{"compound": "gaseous propene", "system": "C atom (bonded to H and 2 C), isolated molecular species", "method": "all-electron r2SCAN ΔSCF on r2SCAN+rVV10 geometries", "ΔEB(C 1s) relative to C bound to 4 H in CH₄(g) [eV]": -0.09}
{"compound": "(101)-oriented α-cristobalite SiO₂ with a single-silanol surface concentration of 4.9 × 10¹⁴ cm⁻²", "system": "C atom (in C4H11N2Sb; bonded to 3 H and N; C-N 1.47 Å; one of 2 alike) of the adsorbed product of the step O-Sb(NMe2)2* + H → O-Sb(NMe2)(NMeCH2)* + H2 (earlier: Sb(NMe2)3 binds at O-H and loses NMe2 as HNMe2), surface concentration Γ = 0.61 nm⁻²", "method": "r2SCAN ΔSCF on r2SCAN+rVV10 geometries", "remark": "not checked against measurements; the product may have lower forms; less sure, as electrons probably drifted into a level that the hole pulls down", "core-level C 1s binding-energy shift (relative to C bonded to 3 H and N in gaseous Sb(NMe2)3) [eV]": 0.32, "final-state (screening) part of the C 1s shift (relative to C bonded to 3 H and N in gaseous Sb(NMe2)3) [eV]": -0.60}
{"compound": "Ir(111), with a quarter layer of O in fcc hollows (2×2)", "system": "C atom (bonded to 3 H and N; C-N 1.45 Å) of intact adsorbed AlH3(NMe3), coverage 0.98 per nm²", "method": "RPBE ΔSCF on r2SCAN+rVV10 geometries", "remark": "not checked against measurements; at best metastable, as a reacted form is lower", "core-level C 1s binding-energy shift (relative to C bonded to 3 H and N in gaseous AlH3(NMe3), after adding the adsorbate-free surface's work function) [eV]": -2.20}
{"compound": "Mo(110) surface with a 1/2 ML (2×1) oxygen overlayer in threefold sites", "system": "C atom (bonded to 3 H and N; one of 8 alike) of intact adsorbed Ti(NMe2)4, surface concentration Γ = 0.89 nm⁻²", "method": "r2SCAN ΔSCF on r2SCAN+rVV10 geometries", "remark": "not checked against measurements; at best metastable, as a reacted form is lower", "core-level C 1s binding-energy shift (relative to C bonded to 3 H and N in gaseous Ti(NMe2)4, a mean over 8 such atoms, after adding the adsorbate-free surface's work function) [eV]": -0.66, "initial-state part of the C 1s shift (relative to C bonded to 3 H and N in gaseous Ti(NMe2)4, a mean over 8 such atoms, after adding the adsorbate-free surface's work function) [eV]": 1.37, "final-state (screening) part of the C 1s shift (relative to C bonded to 3 H and N in gaseous Ti(NMe2)4, a mean over 8 such atoms, after adding the adsorbate-free surface's work function) [eV]": -2.03}
{"compound": "hydroxyl-terminated alpha-Al₂O₃(0001) with 5.1 terminal and 5.1 bridging OH groups per square nanometer", "system": "C atom (in C9H24HfN3; bonded to 3 H and N; one of 3 alike) of the adsorbed product of the step O-H* + Hf(NEtMe)4 → O-Hf(NEtMe)3* + HNEtMe, surface concentration Γ = 0.73 nm⁻²", "method": "r2SCAN ΔSCF on r2SCAN+rVV10 geometries", "remark": "not checked against measurements; the product may have lower forms", "core-level shift of C 1s, referenced to C bonded to 3 H and N in isolated Hf(NEtMe)4, mean of 4 such atoms [eV]": -0.43, "initial-state term of the C 1s BE shift, ref. C bonded to 3 H and N in gaseous Hf(NEtMe)4 (average of 4 such atoms) [eV]": 0.06, "final-state relaxation contribution to the C 1s BE shift with respect to C bonded to 3 H and N in the gas-phase tetrakis(ethylmethylamido)hafnium molecule, averaged over 4 such atoms [eV]": -0.49}
{"compound": "uncovered (0001) face of ruthenium", "system": "C atom (bonded to H, N and 2 C; C-N 1.48 Å, C-C 1.52 to 1.53 Å) of intact adsorbed SiH3(NiPr2), surface concentration Γ = 0.99 nm⁻²", "method": "PBEsol ΔSCF on r2SCAN+rVV10 geometries", "remark": "not checked against measurements; at best metastable, as a reacted form is lower", "core-level C 1s binding-energy shift (relative to C bonded to H, N and 2 C in gaseous SiH3(NiPr2), 1.47, 1.53 and 1.53 Å from its heavy neighbours, after adding the adsorbate-free surface's work function) [eV]": -0.95}
{"compound": "hydroxylated m-HfO₂(1̄11) with 2.3 terminal OH, 2.3 bridging OH and 2.3 H₂O per nm²", "system": "C atom (in C8H26N4Zr; bonded to 3 H and N; one of 8 alike) of reacted Zr(NMe2)4 (turned into C8H26N4Zr (with H2 from the slab, on O)), surface concentration Γ = 0.76 nm⁻²", "method": "HSE06 ΔSCF on r2SCAN+rVV10 geometries", "remark": "not checked against measurements; other products may be lower", "ΔBE C 1s vs. isolated Zr(NMe2)4 molecule (C bonded to 3 H and N, 8-atom average) [eV]": 0.27}
{"compound": "SiO2 on the polar faces of 4H-SiC (model 4)", "system": "C atom (bonded to 1 C at 1.65 Å and 3 Si at 1.89 to 2.00 Å; 2.1 Å from the defect's centre; 1.3 Å into the 4H-SiC from the interface at the Si face (0001) of 4H-SiC) at a regular C-C bond with added 2 F (charge -2; 0.2 Å into the amorphous SiO2 from the interface at the Si face (0001) of 4H-SiC) in a stack", "method": "r2SCAN ΔSCF on HSE06 geometries", "remark": "atoms' shifts narrowly missed their lab check; one small model of the interface; the passivant doesn't stay bonded at the defect", "ΔEB(C 1s) relative to the same atom in the defect-free system [eV]": -1.16}
{"compound": "clean In₀.₅Ga₀.₅As(110)", "system": "C atom (bonded to O and 2 C; one of 2 alike) of intact adsorbed acetylacetone (enol), surface concentration Γ = 0.69 nm⁻²", "method": "r2SCAN ΔSCF on r2SCAN+rVV10 geometries", "remark": "not checked against measurements; the alloy is an ordered stand-in; less sure, as electrons probably drifted into a level that the hole pulls down", "core-level C 1s binding-energy shift relative to C bonded to O and 2 C in gaseous Hacac, C-O 1.25 Å, C-C 1.43 to 1.50 Å [eV]": -1.08, "final-state (screening) part of the C 1s shift (relative to C bonded to O and 2 C in gaseous Hacac, C-O 1.25 Å, C-C 1.43 to 1.50 Å) [eV]": -2.73}
{"compound": "2H-MoS2", "space_group": "P63/mmc", "system": "C on S's site next to Cl on S's site, 2H polytype, at the measured lattice, charge -1, atom: C with 3 Mo at 1.99 to 2.00 Å, part of the defect", "method": "HSE06 ΔSCF on r2SCAN geometries", "remark": "such values missed their lab check", "C 1s BE shift referenced to the carbon-on-sulfur defect with charge -2 [eV]": 0.63}
{"compound": "uncovered (111) face of copper", "system": "C atom (bonded to 3 H and C; one of 3 alike) of intact adsorbed tBuNHNH2, surface concentration Γ = 1.14 nm⁻²", "method": "PBEsol ΔSCF on r2SCAN+rVV10 geometries", "remark": "not checked against measurements; the hole is probably overscreened in this small cell", "core-level C 1s binding-energy shift (relative to C bonded to 3 H and C in gaseous tBuNHNH2, a mean over 3 such atoms, after adding the adsorbate-free surface's work function) [eV]": 0.08}
{"compound": "amorphous InGaZnO₄ with 6.9 OH groups/nm²", "system": "C atom (in C8H18N2W; bonded to N and 3 C; one of 2 alike) of the adsorbed product of the step O-H* + O-W(NtBu)2(NMe2)* → (O)2W(NtBu)2* + HNMe2 (earlier: W(NtBu)2(NMe2)2 binds at O-H and loses NMe2 as HNMe2), surface concentration Γ = 0.86 nm⁻²", "method": "HSE06 ΔSCF on r2SCAN+rVV10 geometries", "remark": "not checked against measurements; one small patch, and a learned potential made the glass; the surface is metastable, as it has a lower form; the product may have lower forms", "core-level C 1s binding-energy shift (relative to C bonded to N and 3 C in gaseous W(NtBu)2(NMe2)2) [eV]": -0.12}